Simulation summary

Formula; Symmetry; System; Method; Result
MgHfNi4; F-43m; -; DFT-LDA; density of states within about 0.4 eV of the Fermi level 0.750 states/eV per atom
B2 CoSi; -; W at the Co position (WCo), 12.5% W doping; HSE06 hybrid DFT; "density of states within about 0.4 eV of the Fermi level 0.178 states/eV per atom; spin polarisation near the Fermi level 36.16 %; net spin moment of the cell 5.374 μB; largest spin moment on one atom 1.130 μB"